InGaZnO4 with an amorphous structure, Ga atom (neighbours O at 1.81, 1.88, 1.90 and 2.16 Å; nearest metal Zn at 2.98 Å; 2.13 Å from the defect) at an O vacancy with one H 3.5 Å away (charge 0; as H on metal; the missing O was bonded to 1 In, 1 Ga and 2 Zn; the metals nearest to the vacant site are Zn at 1.6 Å, Ga at 2.1 Å, Zn at 2.2 Å, Zn at 2.2 Å and Zn at 3.6 Å) by HSE06 on r2SCAN geometries (remark: a learned potential made the glass; this form is never the stable one in HSE06) -> s-orbital spin population in the atom's PAW sphere 0.013 electrons, spin-up minus spin-down p occupancy of the atom's PAW sphere 0.045 electrons, l = 2 spin population in the atom's PAW augmentation sphere 0.015 electrons
amorphous multicomponent oxide with In, Ga and Zn cations in a mole ratio of 1:4:1, Ga atom (neighbours O at 1.84, 1.86, 1.87 and 1.89 Å; nearest metal Ga at 2.84 Å; 6.2 Å from the defect) at an O vacancy holding one H (charge 0; as H on metal; the missing O was bonded to 1 In, 1 Ga and 1 Zn; nearest metals Zn at 2.3 Å, Ga at 2.4 Å, In at 2.6 Å, Ga at 2.9 Å and Zn at 3.1 Å) by HSE06 on r2SCAN geometries (remark: a learned potential made the glass; this form is never the stable one in HSE06) -> s-orbital spin population in the atom's PAW sphere 0.003 electrons, spin-up minus spin-down p occupancy of the atom's PAW sphere 0.002 electrons, l = 2 spin population in the atom's PAW augmentation sphere 0.001 electrons